Calculated properties

We ran HSE on a selenium atom occupying an arsenic lattice site (SeAs) in B3 aluminum arsenide (most stable geometry for each charge state) (remark: not checked against measurements) and found that its diagonal component of the isotropic elastic dipole tensor, P$_{11}$ = P$_{22}$ = P$_{33}$ (charge state +1, E$_{F}$ at VBM, positive for lattice expansion) is 0.4 eV. When the elementary step SiCl$_{4}$* → SiCl$_{3}$* + Cl* on NiSi(111) (Ni/Si termination, CH$_{2}$CHCH$_{2}$ precoverage 1.7 nm⁻²) (lateral cell area: 1.16 nm²) is calculated with optB88-vdW//rev-vdW-DF2 (remark: the same calculation in rev-vdW-DF2 missed its lab check on clean surfaces' barriers; DFT didn't follow the whole path), the intrinsic activation energy of the surface step, from the adsorbed reactant is 0.46 eV, the transition-state energy relative to the gas-phase reactant is -0.14 eV and the TS energy shift, covered minus clean surface, gas-referenced is -0.17 eV. We ran HISS + one-dimensional multiphonon theory with HSE06 coupling on Cl on C's site next to a vacancy of Si in 4H-SiC (P63mc) (on the hexagonal site of C and the quasi-cubic site of Si, net spin 2 μB at charge +1 and 1 μB at charge 0) (remark: the spin is unsure; from an extrapolated curve; other routes probably dominate; such values missed their lab check badly, and real capture can be far faster) and found that its direct nonradiative multiphonon electron capture cross section at T = 300 K, initial charge state +1 is 8.7e-22 cm² and its direct nonradiative multiphonon hole capture cross section at T = 300 K, initial charge state 0 is 1.2e-22 cm². We ran RPBE on r²SCAN geometries on vacancy-mediated bismuth diffusion in osmium (P6$_{3}$/mmc, hexagonal) (occupying the Os lattice site, associated with a missing Os atom) (remark: not checked against measurements) and found that its migration energy in the (001) plane is 3.30 eV, its E$_{m}$ (3D), upper bound is 3.44 eV, its E$_{saddle}$,max (solute hops) − E$_{min}$ (solute–vacancy pair) is 0.80 eV and its solute–vacancy binding enthalpy at 0 K (positive when the pair is bound) is 1.24 eV. When the band of the Hf-O stretch of O bonded to Hf and Si (mixed with the skeletal bend at Si bonded to two C, N and O; one mode per cell) at the reacting site after the step O-H* + SiMe2(NMe2)2 → O-SiMe2(NMe2)* + HNMe2 on hydroxylated monoclinic HfO2(-111), with 2.3 terminal OH and 2.3 bridging OH per nm² (1.3 nm² cell) is calculated with rev-vdW-DF2 (remark: not checked against measurements; the product may have lower forms; less sure, as it couples to atoms that were held), the IR band intensity per simulation cell (electric field along the surface normal) is 27 km/mol. We ran r²SCAN with a full core hole on an O atom (neighbours Zn at 1.83 Å (which has 3 O), Zn at 1.97 Å (5 O), In at 2.04 Å (4 O); 2.59 Å from the defect) at an O vacancy (charge +2; the missing O was bonded to 1 In and 3 Zn; nearest metals Zn at 1.9 Å, Zn at 2.3 Å, Zn at 2.4 Å, In at 2.5 Å and In at 3.3 Å) in amorphous oxide of In and Zn in the atomic ratio 2:1 (spectrum broadened by 1 eV, photon energies calibrated using the experimental ZnO peak) (remark: such values missed their lab check; a learned potential made the glass) and found that its oxygen K-edge photoabsorption onset (defined by σ reaching 0.25 Mb) is 531.43 eV, its O K-edge absorption centroid position in the 528–548 eV window is 538.35 eV, its position of the 1st of 4 absorption peaks at the O K edge is 533.0 eV, its O K-edge XAS peak position (peak 2 of 4) is 536.2 eV, its O K-edge absorption peak energy (3rd of 4 peaks) is 541.5 eV and its 4th peak energy in O K-XANES (of 4 peaks) is 545.2 eV. We ran HSE on a gallium atom occupying a magnesium lattice site (GaMg) in magnesium oxide (Fm$\bar{3}$m, cubic) (charge 0, spin 1/2, about Oh symmetry, nucleus: Mg with 6 O at 2.10 Å, 5.95 Å from the atom with the most spin, mean of 12 alike) (remark: this charge is never the stable one; the isotropic part lacks core polarization) and found that its principal value of A(²⁵Mg) with the lowest magnitude is -0.96 MHz, its magnesium-25 hyperfine interaction along the principal axis of second-strongest coupling is -0.96 MHz and its largest-magnitude ²⁵Mg A-tensor eigenvalue is -1.02 MHz. When Ga–N bond cleavage in GaCl$_{2}$(H$_{2}$O)-NHGa(OH)$_{2}$(H$_{2}$O) (a cluster model of GaN) by HF$_{2}$⁻ in aqueous solution (microsolvated by 3 extra waters, 1 mol/L etchant, metal binds the entering ligand first) is calculated with r²SCAN-D4/SMD//B3LYP-D4 (remark: this method missed its lab check; includes the metal's uptake of water; the metal may hold too few waters; forms with a further bridge, which can be much lower, were left out), the G$_{rel}$ of the reactant complex (RC) at 25 °C, with the infinitely separated reactants set to zero is -14.8 kJ mol⁻¹, the activation free energy from the separated reactants to the first transition state (Ga–F bond formation) at 25 °C is 7.4 kJ mol⁻¹, the Gibbs free energy of the first intermediate (bond intact, new non-water ligand on the metal) relative to the separated reactants at 25 °C is -20.5 kJ mol⁻¹, the Gibbs free energy of TS2 (Ga–F bond formation and 2 H transfers) relative to the separated reactants at 25 °C is -5.8 kJ mol⁻¹, the ΔG(separated reactants → Int2) at 25 °C, with the bond still intact and a new ligand other than water on the metal is -30.9 kJ mol⁻¹ and the ΔG(TS3, Ga–N cleavage) vs. separated reactants at 25 °C is 25.1 kJ mol⁻¹. We ran HSE on a vacancy of O next to a vacancy of Zr in HfZrO4 (Pc) (on the O site with 1 Hf + 2 Zr neighbours at a mean 2.11 Å, net spin 0 μB at charge 0 and 1 μB at charge -1) (remark: one charge is never the lowest (negative U); the carrier changes its orbital on the way; the host also self-traps holes; from an extrapolated curve; such barriers missed their lab check, and real ones can be far lower) and found that its Marcus activation energy for hole capture by the defect in charge state -1 is 0.25 eV. When the gas-phase ligand exchange YCl3 + SiH3N(CH3)2 → Y(N(CH3)2)Cl2 + SiH3Cl is calculated with collision-limit rate theory on CCSD(T)//ωB97X-D3(BJ) (remark: not checked against measurements; no saddle was found, and the real rate may be far lower; the pair may be trapped as a complex), the base-10 logarithm of an upper limit to the limiting high-pressure rate constant k$_{∞}$ in cm³ molecule⁻¹ s⁻¹ at 100 °C is -18.9, the base-10 logarithm of an upper limit to the limiting high-pressure rate constant k$_{∞}$ in cm³ molecule⁻¹ s⁻¹ at 200 °C is -17.0, the base-10 logarithm of an upper limit to the limiting high-pressure rate constant k$_{∞}$ in cm³ molecule⁻¹ s⁻¹ at 300 °C is -15.8 and the base-10 logarithm of an upper limit to the limiting high-pressure rate constant k$_{∞}$ in cm³ molecule⁻¹ s⁻¹ at 400 °C is -14.9. When the recoil ejection of GeH from the surface of Ge(100)-(2×1), with one OH and one H on each dimer, and every OH on the same side of the row (kick along the outward normal to the group GeH as a whole, which has 3 Ge-Ge bonds to the surface and whose Ge lies 2.12 Å below the highest atom, 1.28 nm² cell at 0 K, one trajectory after a recoil of 8.223 eV) is calculated with r²SCAN molecular dynamics, the perpendicular kinetic energy E$_{⊥}$ of GeH at 124.71 fs is 1.19 eV, the perpendicular kinetic energy E$_{⊥}$ of GeH at 154.81 fs is 0.97 eV and the perpendicular kinetic energy E$_{⊥}$ of GeH at 187.88 fs is 0.83 eV. We ran HSE on lithium on a lattice site (LiC) in diamond (carbon) (charge -2, spin 1/2, about C3v symmetry, nucleus: C with 3 C at 1.49 Å and 1 Li at 1.86 Å, with the most spin) and found that its ¹³C isotropic hyperfine parameter a$_{iso}$ is 172 MHz, its axial component b of the carbon-13 hyperfine tensor (A∥ = a + 2b) is 55.1 MHz, its spin density integrated over the atom's Voronoi cell is 0.466 electrons, its site-projected net spin of s character (PAW sphere) is 0.033 electrons and its PAW-sphere p spin population of the atom is 0.299 electrons.